freestanding (001)-oriented monoclinic ZrO2 (P21/c) thin film with a thickness of 6 cation layers, 1 Si_Zr in a bare 2×1 cell of 54 Å², dopants in the first subsurface cation layer / one-shot HSE06 on r2SCAN+rVV10 orbitals and geometries (remark: not checked against measurements) / energy to dissolve Si, consuming low cristobalite and producing monoclinic ZrO2: 0.985 eV per Si
substrate-free Hf0.5Zr0.5O2 film with a thickness of 6 cation layers, cut parallel to the (111) plane of the polar Pca21 crystal, polar axis c, Hf and Zr in alternate planes, 1×2 cell, with 2 × (OH⁻ added on the positive face and H⁺ added on the negative face), doped with 1 Si for Hf per 91 Å² cell, dopants in the outermost cation layer at the polarization's negative face / r2SCAN on r2SCAN+rVV10 geometries (remark: not checked against measurements) / energy to dissolve Si, consuming low cristobalite and producing monoclinic HfO2: 0.656 eV per Si